First-principles data

bare Cu(111), (cyclopentadienyl)tris(dimethylamido)hafnium adsorbed on a full inhibitor layer of benzenethiol (bound by PhSH → C6H5S* + ½ H2; 5.4 per nm²), 1.48 nm² cell; r2SCAN+rVV10 (remark: not checked against measurements); molecular adsorption energy (negative if bound): -0.65 eV
amorphous SiO₂ surface bearing 4.1 OH groups per nm², 2,2,6,6-tetramethyl-3,5-heptanedione (enol) adsorbed, 1.45 nm² cell; rev-vdW-DF2//r2SCAN+rVV10 (remark: not checked against measurements; one patch of a glass that a learned potential made; the slab has a lower form); molecular adsorption energy (negative if bound): -1.15 eV
O-terminated TiN(111) with 1 ML O on the sites of the next N layer and H on 1/3 of the O atoms, HfCl4 adsorbed, 0.93 nm² cell; rev-vdW-DF2//r2SCAN+rVV10 (remark: not checked against measurements; includes a surface proton's move); molecular adsorption energy (negative if bound): -1.13 eV
clean Ru(0001), iodoethane adsorbed, 1.01 nm² cell; rev-vdW-DF2//r2SCAN+rVV10 (remark: this method missed its lab check on desorption); molecular adsorption energy (negative if bound): -1.41 eV
clean W(110), HfCl4 adsorbed on a full inhibitor layer of ethanol (bound by EtOH → C2H5O* + ½ H2; 6.7 per nm²), 1.48 nm² cell; rev-vdW-DF2//r2SCAN+rVV10 (remark: not checked against measurements); molecular adsorption energy (negative if bound): -0.38 eV
amorphous HfO₂ surface bearing 6.7 OH groups per nm², methoxo(methyl)bis(methylcyclopentadienyl)hafnium adsorbed on a full inhibitor layer of bis(dimethylamino)dimethylsilane (bound by SiMe2(NMe2)2 + H* → SiC4H12N* + C2H7N; 1.7 per nm²), less one molecule per cell,, 1.19 nm² cell; HSE06-D3(BJ)//r2SCAN+rVV10 (remark: not checked against measurements; one patch of a glass that a learned potential made); molecular adsorption energy (negative if bound): -1.67 eV
amorphous Ta₂O₅ surface bearing 4.7 OH groups per nm², HfCl4 adsorbed on a full inhibitor layer of ethanol (bound by EtOH + OH* → C2H5O* + H2O; 4.7 per nm²), 1.27 nm² cell; optB88-vdW//r2SCAN+rVV10 (remark: not checked against measurements; one patch of a glass that a learned potential made; the slab has a lower form); molecular adsorption energy (negative if bound): -0.58 eV
amorphous Si₃N₄ surface with 4.3 NH₂ nm⁻² and 4.3 NH nm⁻², bis(cyclopentadienyl)ruthenium adsorbed on a full inhibitor layer of acetylacetone (enol) (bound by Hacac + NH2* → C5H7O2* + NH3; 3.4 per nm²), less one molecule per cell,, 1.16 nm² cell; optB88-vdW//r2SCAN+rVV10 (remark: not checked against measurements; one patch of a glass that a learned potential made; the slab has a lower form); molecular adsorption energy (negative if bound): -0.90 eV
amorphous Al2O3 with 7.2 OH per nm², carrying the product of O-H* + RuO4 → O-RuO3(OH)*, H2 adsorbed, 1.11 nm² cell; rev-vdW-DF2//r2SCAN+rVV10 (remark: not checked against measurements; one patch of a glass that a learned potential made; the slab has a lower form); molecular adsorption energy (negative if bound): -0.11 eV
bare Mo(110), bis(cyclopentadienyl)ruthenium adsorbed, 1.12 nm² cell; r2SCAN+rVV10 (remark: crowded by its periodic images; the adsorbed molecule has a nearly broken bond); molecular adsorption energy (negative if bound): -3.90 eV
bare RuO2(110), aniline adsorbed, 1.18 nm² cell; RPBE//r2SCAN+rVV10 (remark: not checked against measurements; its electronic state is in doubt; r2SCAN+rVV10's magnetism here may be an artefact); molecular adsorption energy (negative if bound): -0.61 eV
Cu₂O(100) with bridging OH at an areal density of 5.6/nm², standing in for copper's native oxide, bis(ethylcyclopentadienyl)ruthenium adsorbed on a full inhibitor layer of ethanol (bound by EtOH + OH* → C2H5O* + H2O; 5.6 per nm²), less one molecule per cell,, 1.43 nm² cell; r2SCAN+rVV10 (remark: not checked against measurements); molecular adsorption energy (negative if bound): -0.77 eV